Computed values

Sr2CdI6 (C2/m) by r2SCAN+rVV10 -> hole conductivity effective mass (directional harmonic mean) 0.762 mₑ
ScCo2Sn (#225), biaxial ε_∥ = +3%, (001) plane by DFT (LDA) -> magnetic moment per atom 0.26 μB per atom [experiment: unstrained ScCo2Sn (Fm-3m): saturation moment per atom 0.255 μB (at 4.2 or 5 K)]